Simulation summary

Within the RPA on a reaction (on r2SCAN's orbitals), MnRh3 (Pm-3m) is found to have an energy to give off solid Mn by the RPA of 0.47 eV per Mn atom.